First-principles data

| compound | space group | system | theory | result | experiment |
|---|---|---|---|---|---|
| CdTe | P42/mnm | - | PBEsol+D3 | calculated band gap 0.70 eV | CdTe (F-43m): band gap = 1.4 eV (p-type electrode) |
| CuPt-ordered Ga₂PAs | - | +0.5% biaxial strain in the (0001) plane | DFT (PBEsol) | energy relative to the unstrained cell 0.406 meV/atom; mean in-plane stress, positive in tension 0.866 GPa | - |
| Ba-Ag-Pt-Au compound BaAg₂PtAu | I4mm | - | DFT (r2SCAN) | resistivity from phonons at 300 K (in the basal plane) 18.36 μΩ cm; resistivity from phonons at 300 K (along c) 10.35 μΩ cm; electron-phonon coupling constant λ 0.237; electrons' mean free path at 300 K 14.41 nm | - |
| rubidium silver tin chloride (RbAgSnCl₆) | P312 | - | hybrid DFT (HSE06) | calculated smallest direct gap 3.451 eV | - |